* wurtzite Zn0.67Mg0.33O with uncompensated vacancies on 2.08% of the O sites, stress-free, one quasi-random Zn32Mg16O47 cell, lowest unconstrained path found for polarization reversal in 48 formula units: LDA (remark: not checked against measurements; its saddle is one of uniform reversal) ferroelectric switching barrier 56.0 meV per formula unit
* polar orthorhombic (Pca21) ZrO2 with Ba on 3.12% of the cation sites and compensating vacancies on 1.56% of the O sites, (001) film at +2% biaxial strain, one quasi-random Zr31BaO63 cell, uniform polarization reversal with the polar and spacer layers swapping roles: r²SCAN+rVV10 (remark: not checked against measurements) ferroelectric switching barrier 24.4 meV per formula unit, energy difference between the reversed and initial states at fixed dopant positions 19.1 meV per formula unit, Ps = ΔP/2 along the c axis 40.7 μC cm⁻²
* wurtzite-type GaN, biaxially strained (+2%) (0001) film, coherent polarization reversal through the layered hexagonal phase: HSE06 on r²SCAN+rVV10 geometries (remark: not checked against measurements) ferroelectric switching barrier 491.6 meV per formula unit
* polar orthorhombic (Pca21) Hf0.5Zr0.5O2 with Al on 3.12% of the cation sites, Y on 3.12% of the cation sites and compensating vacancies on 1.56% of the O sites, stress-free, one quasi-random Hf15Zr15AlYO63 cell, uniform polarization reversal with the polar and spacer layers swapping roles: r²SCAN (remark: not checked against measurements; another path to the same state is lower) ferroelectric switching barrier 65.5 meV per formula unit
* wurtzite-type GaN with gadolinium substituted on 8.33% of the cation sites, unstressed, one Ga44Gd4N48 SQS, +P to −P along the lowest unconstrained path located, 48 f.u. switched: r²SCAN+rVV10 (remark: not checked against measurements) ferroelectric switching barrier 100.0 meV per formula unit
* wurtzite-type ZnO with strontium substituted on 8.33% of the cation sites, 0 GPa, one Zn44Sr4O48 quasirandom supercell, spatially uniform +P to −P switching through P6_3/mmc: r²SCAN (remark: not checked against measurements) ferroelectric switching barrier 127.7 meV per formula unit, energy difference between the reversed and initial states at fixed dopant positions 0.4 meV per formula unit, Ps = ΔP/2 along the c axis 79.8 μC cm⁻²
* wurtzite ZnO with Mg on 66.7% of the cation sites, (0001) film at -2% biaxial strain, one quasi-random Mg32Zn16O48 cell, lowest unconstrained path found for polarization reversal in 48 formula units: PBEsol (remark: not checked against measurements) ferroelectric switching barrier 62.0 meV per formula unit
* wurtzite GaN with Lu on 16.7% of the cation sites, (0001) film at +3% biaxial strain, one quasi-random Ga40Lu8N48 cell, uniform polarization reversal through the layered hexagonal structure: r²SCAN+rVV10 (remark: not checked against measurements) ferroelectric switching barrier 315.7 meV per formula unit, energy difference between the reversed and initial states at fixed dopant positions 0.1 meV per formula unit, Ps = ΔP/2 along the c axis 109.9 μC cm⁻²
* (Zn, Hf)-codoped w-AlN with Zn on 4.17% and Hf on 4.17% of cation sites, unstressed, one Al44Zn2Hf2N48 SQS, +P to −P along the lowest unconstrained path located, 48 f.u. switched: HSE06 on r²SCAN+rVV10 geometries (remark: not checked against measurements) ferroelectric switching barrier 81.5 meV per formula unit
* Pca2₁ ZrO2 with Sc on 3.12% and Nb on 3.12% of the cation sites, unstressed, one Zr30ScNbO64 SQS, +P to −P along the lowest unconstrained path located, 32 f.u. switched: r²SCAN (remark: not checked against measurements) ferroelectric switching barrier 36.4 meV per formula unit
* polar orthorhombic HfO2 doped with 6.25% Sc (cation-site basis) with both compensating (1.56%) and uncompensated (1.56%) vacancies on the O sites, unstressed, one Hf30Sc2O62 SQS, +P to −P along the lowest unconstrained path located, 32 f.u. switched: r²SCAN (remark: not checked against measurements; a path that begins at a vacancy wasn't tried) ferroelectric switching barrier 56.8 meV per formula unit
* wurtzite AlN with Sc on 16.7% of the cation sites, (0001) film at +2% biaxial strain, one quasi-random Al40Sc8N48 cell, uniform polarization reversal through the layered hexagonal structure: r²SCAN+rVV10 (remark: not checked against measurements) ferroelectric switching barrier 194.4 meV per formula unit, energy difference between the reversed and initial states at fixed dopant positions 0.8 meV per formula unit
* polar orthorhombic (Pca21) HfO2 with Mg on 3.12% of the cation sites and compensating vacancies on 1.56% of the O sites, (001) film at -2% biaxial strain, one quasi-random Hf31MgO63 cell, uniform polarization reversal with the polar and spacer layers swapping roles: PBEsol (remark: not checked against measurements) ferroelectric switching barrier 76.9 meV per formula unit, energy difference between the reversed and initial states at fixed dopant positions 24.9 meV per formula unit, Ps = ΔP/2 along the c axis 57.0 μC cm⁻²
* polar orthorhombic ZrO2 whose cation sites are 3.12% Y and 3.12% Ga, with 1.56% of the O sites vacant to compensate, zero stress, single Zr30YGaO63 SQS, homogeneous polarization switching via the tetragonal phase: r²SCAN (remark: not checked against measurements) ferroelectric switching barrier 23.7 meV per formula unit, energy difference between the reversed and initial states at fixed dopant positions 20.2 meV per formula unit, Ps = ΔP/2 along the c axis 40.6 μC cm⁻²
* wurtzite Al0.67Sc0.33N with La on 16.7% of the cation sites, (0001) film at -3% biaxial strain, one quasi-random Al24Sc16La8N48 cell, lowest unconstrained path found for polarization reversal in 48 formula units: HSE06 on r²SCAN+rVV10 geometries (remark: not checked against measurements) ferroelectric switching barrier 35.7 meV per formula unit
* polar orthorhombic HfO2 whose cation sites are 6.25% La and 6.25% Y, with 3.12% of the O sites vacant to compensate, unstressed, one Hf28La2Y2O62 SQS, +P to −P along the lowest unconstrained path located, 32 f.u. switched: r²SCAN+rVV10 (remark: not checked against measurements) ferroelectric switching barrier 8.6 meV per formula unit
* wurtzite GaN with Sc on 45.8% of the cation sites, stress-free, one quasi-random Ga26Sc22N48 cell, uniform polarization reversal through the layered hexagonal structure: PBEsol (remark: not checked against measurements) ferroelectric switching barrier 93.0 meV per formula unit, energy difference between the reversed and initial states at fixed dopant positions -1.5 meV per formula unit
* polar o-Hf0.5Zr0.5O2 with 3.12% of the cations replaced by Mg and 1.56% of the O sites left vacant as compensation, (111)-oriented film at -1% biaxial strain, single Zr16Hf15MgO63 special quasirandom structure, lowest unconstrained polarization-switching path found for 32 formula units: LDA (remark: not checked against measurements) ferroelectric switching barrier 35.8 meV per formula unit
* polar o-HfO2 with 3.12% of the cations replaced by Sr and 1.56% of the O sites left vacant as compensation, (111)-oriented film at -2% epitaxial strain, biaxial, one Hf31SrO63 special quasirandom structure, uniform switching through the t-phase: r²SCAN+rVV10 (remark: not checked against measurements; the tetragonal structure is distorted) ferroelectric switching barrier 62.7 meV per formula unit, energy difference between the reversed and initial states at fixed dopant positions 42.6 meV per formula unit, Ps = ΔP/2 along the c axis 53.1 μC cm⁻², out-of-plane spontaneous polarisation 31.6 μC cm⁻²
* wurtzite GaN with Sc on 41.7% of the cation sites, (0001) film at +3% biaxial strain, one quasi-random Ga28Sc20N48 cell, lowest unconstrained path found for polarization reversal in 48 formula units: PBEsol (remark: not checked against measurements) ferroelectric switching barrier 46.3 meV per formula unit
* Pca2₁ Hf0.5Zr0.5O2 with Lu on 3.12% and Ta on 3.12% of the cation sites, stress-free cell, one SQS of composition Hf15Zr15LuTaO64, uniform +P to -P reversal, polar ↔ spacer layers: HSE06 on r²SCAN+rVV10 geometries (remark: not checked against measurements; may be too low, as this method's own top may lie elsewhere; another path to the same state is lower) ferroelectric switching barrier 44.2 meV per formula unit
* wurtzite AlN with Sc on 41.7% of the cation sites, stress-free, one quasi-random Al28Sc20N48 cell, uniform polarization reversal through the layered hexagonal structure: LDA (remark: not checked against measurements; probably an upper bound) ferroelectric switching barrier 13.5 meV per formula unit
* polar orthorhombic (Pca21) HfO2 with Al on 6.25% of the cation sites and compensating vacancies on 1.56% of the O sites, (001) film at 0% biaxial strain, one quasi-random Hf30Al2O63 cell, uniform polarization reversal with the polar and spacer layers swapping roles: LDA (remark: not checked against measurements) ferroelectric switching barrier 49.1 meV per formula unit, energy difference between the reversed and initial states at fixed dopant positions 25.3 meV per formula unit, Ps = ΔP/2 along the c axis 47.1 μC cm⁻²
* polar orthorhombic (Pca21) ZrO2 with Ce on 6.25% of the cation sites, stress-free, one quasi-random Zr30Ce2O64 cell, uniform polarization reversal with oxygen crossing the cation planes, through Pbcm: HSE06 on r²SCAN+rVV10 geometries (remark: not checked against measurements) ferroelectric switching barrier 162.8 meV per formula unit
* In-substituted wurtzite AlN (16.7% of all cation sites) with neighboring c-plane cation layers filled one by one, unstressed, Al40In8N48 simulation cell, collective (uniform) polarization switching through a layered hexagonal intermediate structure: LDA (remark: not checked against measurements) ferroelectric switching barrier 292.7 meV per formula unit, energy difference between the reversed and initial states at fixed dopant positions 0.2 meV per formula unit, Ps = ΔP/2 along the c axis 133.9 μC cm⁻²
* polar o-ZrO2 with 3.12% of the cations replaced by Ni and 1.56% of the O sites left vacant as compensation, zero stress, single Zr31NiO63 SQS, homogeneous polarization switching via the tetragonal phase: r²SCAN (remark: not checked against measurements; probably an upper bound) ferroelectric switching barrier 38.2 meV per formula unit
* polar o-ZrO2 with 6.25% of the cations replaced by Ba and 3.12% of the O sites left vacant as compensation, unstressed, one Zr30Ba2O62 SQS, +P to −P along the lowest unconstrained path located, 32 f.u. switched: LDA (remark: not checked against measurements) ferroelectric switching barrier 21.4 meV per formula unit
* polar orthorhombic HfO2 whose cation sites are 6.25% Gd and 3.12% Si, with 1.56% of the O sites vacant to compensate, zero stress, single Hf29Gd2SiO63 SQS, homogeneous polarization switching via the tetragonal phase: r²SCAN (remark: not checked against measurements) ferroelectric switching barrier 53.8 meV per formula unit, energy difference between the reversed and initial states at fixed dopant positions 37.4 meV per formula unit, Ps = ΔP/2 along the c axis 43.7 μC cm⁻²
* polar orthorhombic HfO2 doped with 6.25% Y (cation-site basis) with both compensating (1.56%) and uncompensated (3.12%) vacancies on the O sites, unstressed, one Hf30Y2O61 SQS, +P to −P along the lowest unconstrained path located, 32 f.u. switched: LDA (remark: not checked against measurements; an electronic state is unsure; the saddle is unconfirmed; a path that begins at a vacancy wasn't tried) ferroelectric switching barrier 48.3 meV per formula unit
* polar o-HfO2 with 3.12% of the cations replaced by Ca and 1.56% of the O sites left vacant as compensation, (001)-oriented film at -2% epitaxial strain, biaxial, one Hf31CaO63 special quasirandom structure, uniform switching through the t-phase: r²SCAN (remark: not checked against measurements) ferroelectric switching barrier 69.7 meV per formula unit, energy difference between the reversed and initial states at fixed dopant positions 21.0 meV per formula unit, Ps = ΔP/2 along the c axis 53.8 μC cm⁻²
* wurtzite-type ZnO with magnesium substituted on 33.3% of the cation sites, (0001)-oriented film at 0% biaxial strain, single Zn32Mg16O48 special quasirandom structure, lowest unconstrained polarization-switching path found for 48 formula units: HSE06 on r²SCAN+rVV10 geometries (remark: not checked against measurements) ferroelectric switching barrier 52.3 meV per formula unit
* polar orthorhombic (Pca21) ZrO2 with La on 12.5% of the cation sites and compensating vacancies on 3.12% of the O sites, with the dopants filling adjacent cation planes in turn, normal to the polar phase's b axis, stress-free, Zr28La4O62 cell, lowest unconstrained path found for polarization reversal in 32 formula units: HSE06 on r²SCAN+rVV10 geometries (remark: not checked against measurements) ferroelectric switching barrier 31.2 meV per formula unit